Calculated properties

F-43m CdSe(110) on Ia-3 Gd2O3(110) by r2SCAN+rVV10 -> work of separation (WoS) 0.679 J m⁻², shortest distance across the interface 2.17 Å, interface dipole 2.01 eV
Pnnm InS(010) on P-3m1 CaI2(0001) by r2SCAN+rVV10 -> work of separation (WoS) 0.192 J m⁻², shortest distance across the interface 3.78 Å, interface dipole 0.295 eV
Mo(110)/fluorite-structured SrF2(110) stack by r2SCAN+rVV10 (remark: this method failed a lab check: a work of adhesion's change between two substrates) -> interfacial cleavage energy 0.530 J m⁻², work of adhesion (capped at twice the metal surface energy) 0.527 J m⁻², Young–Dupré contact angle 148 °
Im-3m V(110) on F-43m HoNiSb(110) by r2SCAN+rVV10 (remark: this method failed a lab check: work of separation) -> work of separation (WoS) 3.16 J m⁻²
Fd-3m ZrMo2(100) on P4/nmm ZrSiSe(001) by r2SCAN+rVV10 -> work of separation (WoS) 2.23 J m⁻², shortest distance across the interface 2.60 Å, contact potential difference Φ(film) − Φ(substrate) -1.14 eV
orthorhombic Ba5Sb4(001) with a tetragonal FeF2(001) overlayer by r2SCAN+rVV10 -> work of separation (WoS) 1.12 J m⁻², shortest distance across the interface 2.55 Å, interface dipole 1.20 eV
hexagonal Ru(0001) with a NaCl-type HoAs(100) overlayer, lattice match 2 by r2SCAN+rVV10 -> work of separation (WoS) 2.64 J m⁻², shortest distance across the interface 2.51 Å, contact potential difference Φ(film) − Φ(substrate) -1.14 eV
monoclinic Nb2O5(001) with an orthorhombic Ag2GeS3(100) overlayer by r2SCAN+rVV10 -> work of separation (WoS) 0.226 J m⁻², shortest distance across the interface 2.51 Å, interface dipole 0.0138 eV
cubic HfC(100) with an α-Al(100) overlayer by r2SCAN+rVV10 -> work of separation (WoS) 2.17 J m⁻², shortest distance across the interface 2.01 Å, contact potential difference Φ(film) − Φ(substrate) 0.218 eV
orthorhombic Gd3NbO7(010) with a cubic LaRu2(100) overlayer by r2SCAN+rVV10 (remark: this method failed a lab check: work of separation) -> work of separation (WoS) 1.95 J m⁻²
tetragonal ZnSiAs2(110) with a tetragonal InGaP2(100) [zincblende (110)] overlayer by r2SCAN+rVV10 -> work of separation (WoS) 1.87 J m⁻², shortest distance across the interface 2.27 Å, interface dipole 0.106 eV
hexagonal MoTe2(0001) with a rhombohedral Bi3Se4(0001) overlayer by r2SCAN+rVV10 (remark: this method failed a lab check: work of separation) -> work of separation (WoS) 0.260 J m⁻²
hexagonal WSe2(0001) with a tetragonal BaSe3(100) overlayer by r2SCAN+rVV10 -> work of separation (WoS) 0.267 J m⁻², shortest distance across the interface 3.10 Å, interface dipole 0.106 eV
I4/mcm CuAl2(101) on Pnma TiB(101) by r2SCAN+rVV10 -> work of separation (WoS) 4.21 J m⁻², shortest distance across the interface 2.18 Å, contact potential difference Φ(film) − Φ(substrate) 1.42 eV
Fd-3m La2Hf2O7(110) on Pm-3m KMgF3(110) by r2SCAN+rVV10 -> work of separation (WoS) 0.738 J m⁻², shortest distance across the interface 2.00 Å, interface dipole -0.238 eV
cubic LiCl(100) with a cubic C(100) overlayer by r2SCAN+rVV10 -> work of separation (WoS) 0.488 J m⁻², shortest distance across the interface 2.67 Å, interface dipole 0.0621 eV
rhombohedral CaPtF6(11-20) with a cubic ScSe(100) overlayer by r2SCAN+rVV10 (remark: this method failed a lab check: work of separation) -> work of separation (WoS) 5.13 J m⁻²
orthorhombic SnS(100) with a hexagonal PbI2(0001) [4H polytype] overlayer by r2SCAN+rVV10 -> work of separation (WoS) 0.250 J m⁻², shortest distance across the interface 3.77 Å, interface dipole -0.0112 eV
hexagonal MoSe2(0001) with an ε-GaSe(0001) overlayer by r2SCAN+rVV10 -> work of separation (WoS) 0.255 J m⁻², shortest distance across the interface 3.66 Å, interface dipole -0.0339 eV
I-42m Ag2BaGeS4(100) on R-3m RbTmS2(0001) by r2SCAN+rVV10 -> work of separation (WoS) 0.221 J m⁻², shortest distance across the interface 3.53 Å, interface dipole 2.19 eV
α-W(100) with an orthorhombic Cu3Sn(001) overlayer by r2SCAN+rVV10 -> work of separation (WoS) 3.96 J m⁻², shortest distance across the interface 2.56 Å, contact potential difference Φ(film) − Φ(substrate) 0.260 eV
trigonal La2O2Se(0001) with a tetragonal Y2Ge2O7(100) overlayer by r2SCAN+rVV10 -> work of separation (WoS) 1.58 J m⁻², shortest distance across the interface 2.14 Å, interface dipole 1.59 eV
tetragonal TeO2(110) with a zinc-blende BeTe(111)A overlayer, lattice match 4 by r2SCAN+rVV10 -> work of separation (WoS) 1.42 J m⁻², shortest distance across the interface 1.53 Å, interface dipole 1.69 eV
tetragonal SnO2(110) with a cubic KBr(100) overlayer by r2SCAN+rVV10 -> work of separation (WoS) 0.539 J m⁻², shortest distance across the interface 2.56 Å, interface dipole -2.16 eV
rock-salt MgO(100) with a CrB-type TaB(001) overlayer by r2SCAN+rVV10 (remark: this method failed a lab check: work of separation) -> work of separation (WoS) 0.991 J m⁻²
tetragonal CaMoO4(001) with a tetragonal TiAl3(112) overlayer by r2SCAN+rVV10 (remark: this method failed a lab check: work of separation) -> work of separation (WoS) 1.66 J m⁻²
cubic Ar(111) with a hexagonal Si3N4(0001) overlayer by r2SCAN+rVV10 -> work of separation (WoS) 0.153 J m⁻², shortest distance across the interface 3.51 Å, interface dipole 0.130 eV
orthorhombic AlGaN2(010) [wurtzite (10-10)] with an orthorhombic TcP3(100) overlayer by r2SCAN+rVV10 -> work of separation (WoS) 2.04 J m⁻², shortest distance across the interface 1.75 Å, interface dipole 1.08 eV
tetragonal Hf3Si2(100) with a body-centered tetragonal In(001) overlayer, lattice match 2 by r2SCAN+rVV10 -> work of separation (WoS) 2.47 J m⁻², shortest distance across the interface 2.63 Å, contact potential difference Φ(film) − Φ(substrate) 0.594 eV
β-TeO3(01-12) with a fcc Pb(110) overlayer by r2SCAN+rVV10 (remark: this method failed a lab check: work of separation) -> work of separation (WoS) 2.52 J m⁻²
Pb(111)/rock salt-structured VC(001) stack by r2SCAN+rVV10 -> interfacial cleavage energy 0.980 J m⁻², work of adhesion (capped at twice the metal surface energy) 0.931 J m⁻², Young–Dupré contact angle 0 °, interface spacing 2.65 Å
TiN(001)/rock salt-structured TaC(001) stack by r2SCAN+rVV10 -> interfacial cleavage energy 1.28 J m⁻², work of adhesion (capped at twice the metal surface energy) 1.28 J m⁻², Young–Dupré contact angle 106 °, interface spacing 2.45 Å